Q: What does HSE06 on r2SCAN+rVV10 geometries give for Gd-doped polar orthorhombic HfO2 (Pca2₁) with Gd on 6.25% of cation sites and charge-compensating vacancies on 1.56% of O sites (clamped to the polar phase's (111) plane at -2% biaxial strain, in its own lowest orientation, one quasi-random Hf30Gd2O63 cell) (remark: not checked against measurements; 4f levels left out)?
A: The highest occupied energy level vs. that of the ferroelectric Pca2_1 film, aligned on the anions is 0.00 eV and the ΔE_CBM vs polar Pca21 film (anion alignment) is 0.00 eV.

Q: What does HSE06 on r2SCAN+rVV10 geometries give for polar orthorhombic (Pca21) ZrO2 with La on 6.25% of the cation sites and compensating vacancies on 1.56% of the O sites (clamped to the polar phase's (001) plane at -1% biaxial strain, in its own lowest orientation, one quasi-random Zr30La2O63 cell) (remark: not checked against measurements)?
A: The highest occupied energy level vs. that of the ferroelectric Pca2_1 film, aligned on the anions is 0.00 eV and the ΔE_CBM vs polar Pca21 film (anion alignment) is 0.00 eV.

Task: estimate the HSE06 on r2SCAN+rVV10 geometries result for tetragonal (P42/nmc) ZrO2 with Ga on 6.25% of the cation sites and compensating vacancies on 1.56% of the O sites (clamped to the polar phase's (001) plane at 0% biaxial strain, in its own lowest orientation, one quasi-random Zr30Ga2O63 cell) (remark: not checked against measurements).
Answer: highest occupied energy level vs. that of the ferroelectric Pca2_1 film, aligned on the anions -0.15 eV and ΔE_CBM vs polar Pca21 film (anion alignment) 0.13 eV

Q: What does HSE06 on r2SCAN+rVV10 geometries give for the P21/c monoclinic phase of Hf0.5Zr0.5O2 with Be dopants at 3.12% of cation sites and charge-neutralizing O vacancies at 1.56% of sites (clamped to the polar phase's (111) plane at +2% biaxial strain, in its own lowest orientation, one quasi-random Zr16Hf15BeO63 cell) (remark: not checked against measurements)?
A: The highest occupied energy level vs. that of the ferroelectric Pca2_1 film, aligned on the anions is -0.11 eV and the ΔE_CBM vs polar Pca21 film (anion alignment) is -0.35 eV.

Q: What does HSE06 on r2SCAN+rVV10 geometries give for tetragonal (P42/nmc) ZrO2 with In on 6.25% of the cation sites and compensating vacancies on 1.56% of the O sites (clamped to the polar phase's (111) plane at +2% biaxial strain, in its own lowest orientation, one quasi-random Zr30In2O63 cell) (remark: not checked against measurements; the tetragonal cell is distorted, and is tetragonal only on average)?
A: The highest occupied energy level vs. that of the ferroelectric Pca2_1 film, aligned on the anions is -0.02 eV and the ΔE_CBM vs polar Pca21 film (anion alignment) is 0.08 eV.

Q: What does HSE06 on r2SCAN+rVV10 geometries give for tetragonal (P42/nmc) ZrO2 with Sc on 12.5% of the cation sites and compensating vacancies on 3.12% of the O sites (clamped to the polar phase's (111) plane at 0% biaxial strain, in its own lowest orientation, one quasi-random Zr28Sc4O62 cell) (remark: not checked against measurements; the polar phase is strongly distorted)?
A: The highest occupied energy level vs. that of the ferroelectric Pca2_1 film, aligned on the anions is -0.16 eV and the ΔE_CBM vs polar Pca21 film (anion alignment) is 0.28 eV.

Task: estimate the HSE06 on r2SCAN+rVV10 geometries result for Gd-substituted Pbca HfO2 (antipolar orthorhombic), Gd/(all cations) = 12.5%, compensating O vacancy site fraction = 3.12% (clamped to the polar phase's (001) plane at +2% biaxial strain, in its own lowest orientation, one quasi-random Hf28Gd4O62 cell) (remark: not checked against measurements; 4f levels left out).
Answer: highest occupied energy level vs. that of the ferroelectric Pca2_1 film, aligned on the anions -0.03 eV and ΔE_CBM vs polar Pca21 film (anion alignment) 0.10 eV